Simulation summary

amorphous In-Ga-Zn-O (In:Ga:Zn = 1:4:1), O atom (bonded to 3 Ga; 3.02 Å from the defect) at an O vacancy holding two H (charge 0; as two H on metals; the missing O was bonded to 1 In, 1 Ga and 1 Zn; nearest metals Ga at 1.7 Å, Zn at 2.1 Å, In at 2.3 Å, Ga at 3.3 Å and Ga at 3.7 Å) by r²SCAN (remark: such values missed their lab check; a learned potential made the glass) -> quadrupole coupling C_Q of ¹⁷O 4.76 MHz, field-gradient asymmetry η 0.34
amorphous gallium zinc oxide with an atomic Ga:Zn ratio of 2:1, O atom (bonded to 2 Ga and 1 Zn; 3.02 Å from the defect) at an O vacancy holding one H (charge -1; as H on metal; the missing O was bonded to 2 Ga and 1 Zn; nearest metals Ga at 1.6 Å, Zn at 1.8 Å, Ga at 3.1 Å, Zn at 3.4 Å and Ga at 3.5 Å) by LAK on r2SCAN geometries (remark: such values missed their lab check; a learned potential made the glass; metals trap two of the electrons) -> quadrupole coupling C_Q of ¹⁷O 2.68 MHz
amorphous In-Ga-Zn-O (In:Ga:Zn = 5:1:6), O atom (bonded to 3 In and 1 Ga; 2.83 Å from the defect) at interstitial H (charge -1; as H on metal; nearest metals In at 1.8 Å, In at 1.9 Å, In at 2.8 Å, Ga at 3.1 Å and In at 3.5 Å) by r²SCAN (remark: such values missed their lab check; a learned potential made the glass; usually not the lowest form at this charge; includes a lasting rearrangement of the glass) -> quadrupole coupling C_Q of ¹⁷O -1.61 MHz, field-gradient asymmetry η 0.39
Ga₂O₃ (amorphous), O atom (bonded to 3 Ga; 3.81 Å from the defect) at interstitial H (charge -1; as a hydroxyl; nearest metals Ga at 2.4 Å, Ga at 2.5 Å, Ga at 2.7 Å, Ga at 2.7 Å and Ga at 2.8 Å) by LAK on r2SCAN geometries (remark: such values missed their lab check; a learned potential made the glass; metals trap two of the electrons) -> quadrupole coupling C_Q of ¹⁷O 4.43 MHz
amorphous In-Ga-Zn-O (In:Ga:Zn = 2:1:3), O atom (bonded to 2 In, 1 Ga and 1 Zn; 2.22 Å from the defect) at interstitial H (charge +1; as a hydroxyl; nearest metals Zn at 2.4 Å, In at 2.5 Å, Zn at 2.7 Å, In at 2.7 Å and Ga at 3.0 Å) by LAK on r2SCAN geometries (remark: such values missed their lab check; a learned potential made the glass; includes a lasting rearrangement of the glass) -> quadrupole coupling C_Q of ¹⁷O -3.52 MHz
amorphous In-Ga-Zn oxide (In:Ga:Zn = 4:1:1), O atom (bonded to 3 In at 2.08 to 2.13 Å), defect-free, quenched sample 6 by LAK on r2SCAN geometries (remark: such values missed their lab check; a learned potential made the glass) -> quadrupole coupling C_Q of ¹⁷O 4.46 MHz
amorphous Ga-Zn oxide (Ga:Zn = 5:1), O atom (bonded to 3 Ga at 1.83 to 2.09 Å), defect-free, quenched sample 8 by r2SCAN with semicore states (remark: such values missed their lab check; a learned potential made the glass) -> quadrupole coupling C_Q of ¹⁷O 4.95 MHz
amorphous In-Ga-Zn-O (In:Ga:Zn = 3:2:1), O atom (bonded to 2 In and 1 Zn; 3.96 Å from the defect) at an O vacancy holding one H (charge +1; as H on metal; the missing O was bonded to 1 In, 1 Ga and 2 Zn; nearest metals In at 2.0 Å, Zn at 2.1 Å, Zn at 2.3 Å, Ga at 2.5 Å and In at 3.6 Å) by LAK on r2SCAN geometries (remark: such values missed their lab check; a learned potential made the glass; includes a lasting rearrangement of the glass) -> quadrupole coupling C_Q of ¹⁷O 3.73 MHz
amorphous indium zinc oxide with an atomic In:Zn ratio of 2:1, O atom (bonded to 2 In and 2 Zn at 2.00 to 2.09 Å), defect-free, melt-quenched sample 7 by LAK on r2SCAN geometries (remark: such values missed their lab check; a learned potential made the glass) -> quadrupole coupling C_Q of ¹⁷O -1.91 MHz
amorphous In-Ga-Zn oxide (In:Ga:Zn = 1:3:2), O atom (neighbours Ga at 1.91 Å (which has 4 O), Ga at 2.02 Å (5 O), Zn at 2.24 Å (4 O), In at 2.26 Å (6 O); 2.18 Å from the defect) at an O vacancy holding one H (charge +1; as H on metal; the missing O was bonded to 2 Ga and 2 Zn; nearest metals Zn at 1.7 Å, Ga at 1.9 Å, Ga at 2.3 Å, Zn at 2.4 Å and Ga at 3.4 Å) by r²SCAN (remark: such values missed their lab check; a learned potential made the glass) -> quadrupole coupling C_Q of ¹⁷O 4.95 MHz, field-gradient asymmetry η 0.64
amorphous In-Ga-Zn-O (In:Ga:Zn = 1:2:1), O atom (bonded to 2 In and 2 Ga; 2.96 Å from the defect) at interstitial H (charge -1; as a hydroxyl; nearest metals Ga at 2.4 Å, Ga at 2.5 Å, In at 3.1 Å, Ga at 3.3 Å and Ga at 3.3 Å) by HSE06 on r2SCAN geometries (remark: such values missed their lab check; a learned potential made the glass; metals trap two of the electrons, and in HSE06 such forms are almost never as stable as charge +1; includes a lasting rearrangement of the glass; the sign means little, as η is near 1) -> quadrupole coupling C_Q of ¹⁷O -3.57 MHz
amorphous In-Ga oxide (In:Ga = 1:2), O atom (bonded to 1 In and 2 Ga; 3.77 Å from the defect) at an O vacancy with one H 4.3 Å away (charge +1; as H on metal; the missing O was bonded to 1 In and 2 Ga; the metals nearest to the vacant site are Ga at 1.9 Å, In at 2.0 Å, Ga at 2.3 Å, In at 2.9 Å and Ga at 3.5 Å) by r²SCAN (remark: such values missed their lab check; a learned potential made the glass) -> quadrupole coupling C_Q of ¹⁷O 4.04 MHz, field-gradient asymmetry η 0.38
amorphous indium gallium oxide with an atomic In:Ga ratio of 1:5, O atom (bonded to 3 Ga; 3.85 Å from the defect) at interstitial H (charge +1; as a hydroxyl; nearest metals Ga at 2.5 Å, In at 2.6 Å, Ga at 2.6 Å, Ga at 2.7 Å and In at 2.8 Å) by LAK on r2SCAN geometries (remark: such values missed their lab check; a learned potential made the glass) -> quadrupole coupling C_Q of ¹⁷O 5.48 MHz
amorphous gallium zinc oxide with an atomic Ga:Zn ratio of 1:2, O atom (bonded to 1 Ga and 3 Zn at 1.84 to 2.13 Å), defect-free, melt-quenched sample 6 by LAK on r2SCAN geometries (remark: such values missed their lab check; a learned potential made the glass; the sign means little, as η is near 1) -> quadrupole coupling C_Q of ¹⁷O 2.06 MHz
amorphous indium zinc oxide with an atomic In:Zn ratio of 1:3, O atom (bonded to 2 In and 2 Zn; 3.52 Å from the defect) at interstitial H (charge +1; as a hydroxyl; nearest metals Zn at 2.2 Å, Zn at 2.5 Å, In at 2.7 Å, In at 2.8 Å and Zn at 2.8 Å) by HSE06 on r2SCAN geometries (remark: such values missed their lab check; a learned potential made the glass) -> quadrupole coupling C_Q of ¹⁷O -4.23 MHz
amorphous In-Ga-Zn-O (In:Ga:Zn = 3:1:1), O atom (bonded to 4 In; 3.31 Å from the defect) at an O vacancy holding two H (charge 0; as two H on metals; the missing O was bonded to 1 In and 2 Ga; nearest metals Ga at 2.0 Å, Ga at 2.2 Å, In at 2.7 Å, In at 3.4 Å and In at 3.6 Å) by LAK on r2SCAN geometries (remark: such values missed their lab check; a learned potential made the glass) -> quadrupole coupling C_Q of ¹⁷O 1.90 MHz
amorphous indium zinc oxide with an atomic In:Zn ratio of 1:1, O atom (bonded to 3 In; 3.11 Å from the defect) at an O vacancy holding two H (charge 0; as two H on metals; the missing O was bonded to 3 In and 1 Zn; nearest metals Zn at 1.9 Å, In at 2.1 Å, In at 2.2 Å, In at 2.8 Å and In at 3.0 Å) by HSE06 on r2SCAN geometries (remark: such values missed their lab check; a learned potential made the glass) -> quadrupole coupling C_Q of ¹⁷O 5.90 MHz
amorphous indium gallium oxide with an atomic In:Ga ratio of 3:1, O atom (bonded to 3 In; to 4 In without the defect; 1.56 Å from the defect) at interstitial H (charge -1; as a hydroxyl; nearest metals In at 2.5 Å, In at 2.5 Å, In at 2.6 Å, In at 2.8 Å and In at 3.2 Å) by HSE06 on r2SCAN geometries (remark: such values missed their lab check; a learned potential made the glass; metals trap two of the electrons, and in HSE06 such forms are almost never as stable as charge +1; includes a lasting rearrangement of the glass; the sign means little, as η is near 1) -> quadrupole coupling C_Q of ¹⁷O -2.16 MHz
amorphous In-Ga-Zn-O (In:Ga:Zn = 4:2:3), O atom (bonded to 3 In and 1 Zn; to 3 In without the defect; 3.03 Å from the defect) at an O vacancy with one H 3.7 Å away (charge -1; as H on metal; the missing O was bonded to 1 In, 1 Ga and 2 Zn; the metals nearest to the vacant site are Zn at 1.6 Å, In at 2.0 Å, In at 2.2 Å, Zn at 2.3 Å and Ga at 3.0 Å) by r²SCAN (remark: such values missed their lab check; a learned potential made the glass; it may ionize in a larger cell; metals trap two of the electrons, and in HSE06 such forms are almost never as stable as charge +1) -> quadrupole coupling C_Q of ¹⁷O 3.64 MHz, field-gradient asymmetry η 0.60
InGaZnO₄ (amorphous), O atom (bonded to 1 Ga and 2 Zn; to 1 In, 1 Ga and 2 Zn without the defect; 3.56 Å from the defect) at an O vacancy holding one H (charge -1; as H on metal; the missing O was bonded to 2 In and 1 Zn; nearest metals In at 1.8 Å, In at 1.9 Å, Zn at 2.2 Å, Ga at 2.8 Å and Ga at 3.0 Å) by r²SCAN (remark: such values missed their lab check; a learned potential made the glass; the structure isn't a minimum in HSE06; it may ionize in a larger cell; metals trap two of the electrons, and in HSE06 such forms are almost never as stable as charge +1; the sign means little, as η is near 1) -> quadrupole coupling C_Q of ¹⁷O 3.34 MHz, field-gradient asymmetry η 0.96
amorphous Ga-Zn oxide (Ga:Zn = 1:5), O atom (bonded to 4 Zn; 3.85 Å from the defect) at interstitial H (charge -1; as H on metal; nearest metals Zn at 1.6 Å, Zn at 1.7 Å, Zn at 2.7 Å, Zn at 2.9 Å and Zn at 3.0 Å) by HSE06 on r2SCAN geometries (remark: such values missed their lab check; a learned potential made the glass; usually not the lowest form at this charge; includes a lasting rearrangement of the glass) -> quadrupole coupling C_Q of ¹⁷O -2.86 MHz
amorphous indium zinc oxide with an atomic In:Zn ratio of 1:5, O atom (bonded to 1 In and 3 Zn; 2.87 Å from the defect) at an O vacancy (charge +2; the missing O was bonded to 2 In and 2 Zn; nearest metals Zn at 2.0 Å, In at 2.4 Å, Zn at 2.6 Å, In at 2.9 Å and Zn at 3.3 Å) by LAK on r2SCAN geometries (remark: such values missed their lab check; a learned potential made the glass) -> quadrupole coupling C_Q of ¹⁷O -2.88 MHz
amorphous Ga-Zn oxide (Ga:Zn = 1:1), O atom (bonded to 2 Ga and 1 Zn at 1.84 to 1.99 Å) (the higher in coupling of 2 such), defect-free, quenched sample 6 by r2SCAN with semicore states (remark: such values missed their lab check; a learned potential made the glass) -> quadrupole coupling C_Q of ¹⁷O 5.26 MHz
amorphous In-Ga oxide (In:Ga = 1:1), O atom (bonded to 1 In and 2 Ga at 1.91 to 2.11 Å), defect-free, quenched sample 7 by r2SCAN with semicore states (remark: such values missed their lab check; a learned potential made the glass) -> quadrupole coupling C_Q of ¹⁷O 4.20 MHz